Zr2TiTe6 (C2/m)
functional: r²SCAN+rVV10
V/N: 30 Å^3/atom

KMnHfS3 (Cmcm)
functional: r2SCAN
computed total gap width in the non-metallic spin channel: 1.18 eV

Mg2In2Sn3 (Cmmm)
functional: r2SCAN
real part of the dielectric constant at a wavelength of 633 nm: -38
dielectric loss factor ε″ at 633 nm wavelength: 26

Sr4SBr6 (P42/nmc)
functional: HSE06
computed E_gap: 4.9 eV

ScPtGa (Pnma)
functional: r2SCAN
computed E_gap: 0.0 eV

Sr2RhPtZn6 (Fm-3m)
functional: r2SCAN
unscreened plasma frequency: 3.72 eV
rms band velocity at the Fermi level: 6.29 ×10⁵ m/s
product of electrical resistivity ρ and carrier mean free path λ: 24.8 ×10⁻¹⁶ Ω m²

BaIr2Ge2 (Fddd)
functional: r2SCAN
Ge 4p orbital occupancy per atom: 3.0
mean energy of the filled germanium 4p states measured from the Fermi level: -4.08 eV

IrSi64 (P-43m)
functional: r2SCAN
magnetic moment at the Ir site: 0.29 μ_B

TlAl2Br8 (C2/m)
functional: HSE06
magnitude of the largest Tl magnetic moment within atomic spheres: 0.28 μ_B

MnNiRuSn (F-43m)
functional: r2SCAN
density of states at the Fermi level with spin-orbit coupling: 0.28 per eV per atom

BiAuO3 (Pbcm)
functional: r2SCAN
elastic stiffness constant C11: 80.8 GPa
elastic stiffness constant C12: 65.8 GPa
elastic stiffness constant C13: 73.2 GPa
elastic stiffness constant C22: 135 GPa
elastic stiffness constant C23: 77.3 GPa
elastic stiffness constant C33: 251 GPa

ScRhZn11 (C2/m)
functional: r2SCAN
ΔHf: -0.2 eV per atom

Cs8Fe2O7 (P21/c)
functional: r²SCAN+U shifted to the HSE06 gap
principal index of refraction at λ = 589 nm with vibration direction 45° from c: 1.92
nb(589 nm): 1.92
refractive index n at 16° from [100] (λ = 589 nm): 1.96

KTbMgBr6 (P-31c)
functional: r²SCAN+rVV10 shifted to the HSE06 gap
long-wavelength limit of the optical refractive index n∞: 1.77
optical permittivity ε_opt: 3.12
refractive index n (λ = 589 nm): 1.80
Δn(λ → ∞): 0.020
Δn at 589 nm: 0.023
Abbe no.: 32

FePtPaO6 (P-31c)
functional: r2SCAN
antiferromagnetic-to-paramagnetic transition temperature: 77 K
mean-field ordering temperature: 100 K
ΘCW: -151 K
magnon bandwidth: 13 meV
highest magnon speed: 9.1 km s⁻¹
lowest magnon velocity: 5.2 km s⁻¹

Sr2PdSi3 (P6/mmm)
functional: r2SCAN
bulk modulus B0: 69 GPa

Y5ScIn3 (P-62m)
functional: r2SCAN
magnetic moment at the Sc site: 0.54 μ_B

GeO2 (C2/m)
functional: r2SCAN
Ge 4s orbital occupancy per atom: 0.6
centroid of the occupied Ge 4s PDOS (E_VBM = 0): -8.07 eV
Ge 4p orbital occupancy per atom: 0.9
centroid of the occupied Ge 4p PDOS (E_VBM = 0): -4.88 eV
O 2p orbital occupancy per atom: 5.0
centroid of the occupied O 2p PDOS (E_VBM = 0): -3.04 eV

La2Pt4SnSi3 (P-4m2)
functional: r2SCAN
minimum platinum–silicon bond distance d_min: 2.42 Å
minimum platinum–tin bond distance d_min: 2.61 Å
minimum lanthanum–platinum bond distance d_min: 3.30 Å

ScNiIrSi3 (I4/mmm)
functional: r2SCAN
remark: metallic, and in good metals electrons carry most of the heat
Pugh's ratio B/G: 1.76
longitudinal sound velocity: 6.50 km s⁻¹
transverse elastic wave velocity vt: 3.69 km s⁻¹
average sound velocity: 4.11 km s⁻¹
Debye temperature: 496 K
minimum phonon thermal conductivity: 1.3 W/m-K

Mg2Ir5GaSi2 (P4/mbm), 193Ir Mössbauer parameters
functional: r2SCAN
⟨δ⟩ relative to Ir metal: -0.52 mm/s

Ba2Zn2GeSi (P4mm)
functional: r2SCAN
V/N: 26 Å^3/atom

SrMoNiP2 (I-4m2)
functional: r2SCAN
intensity reflection coefficient at 450 nm: 36 %
intensity reflection coefficient at 550 nm: 44 %
intensity reflection coefficient at 633 nm: 45 %
intensity reflection coefficient at 650 nm: 46 %

ZnGaAl2 (P4/mmm)
functional: r2SCAN
minimum zinc–aluminum bond distance d_min: 2.76 Å
minimum gallium–aluminum bond distance d_min: 2.85 Å